Compound, Method, Remark, "200 °C forward rate constant per site at unit coverages, log10(k/s⁻¹)", "300 °C forward rate constant per site at unit coverages, log10(k/s⁻¹)", "400 °C forward rate constant per site at unit coverages, log10(k/s⁻¹)", "log10(k_rev/s⁻¹) at 300 °C, per site at unit coverages"
elementary step CH₃C(O)CC(CH₃)O* + O* → CH₃C(O)CC(CH₂)O* + OH* on Mo(110), harmonic transition-state theory on optB88-vdW//rev-vdW-DF2, the same calculation in rev-vdW-DF2 missed its lab check on barriers, -2.4, 0.1, 1.8, 8.9